DFT results

TaCu (P4/nmm) by r2SCAN+rVV10 => atomic volume 14.8 Å³/atom
MnFeGa (Pnma), (210)-oriented surface by r2SCAN meta-GGA => work function φ 4.52 eV
Cu2MgSiTe4 (I-42m), (001)-oriented surface by r2SCAN meta-GGA => valence band maximum below the vacuum level 4.85 eV
Zn8GeSi7Sb16 (I-4), (114)-oriented surface by r2SCAN meta-GGA (remark: may be polar) => surface energy γ 0.64 J m⁻²
YAlSi (Cmcm), (130) surface by r2SCAN meta-GGA => work function φ 3.92 eV
Ag16Cu8OsO4(PO4)7 (P1) by r2SCANh => atomic volume 12.9 Å³/atom
CaSn (Cmcm) by r2SCAN meta-GGA => shear modulus 26 GPa, Young's modulus of elasticity 64 GPa
La2AuSb4 (P-4m2) by r2SCAN+rVV10 => E_form of the lowest-energy stoichiometric antisite pair 1.40 eV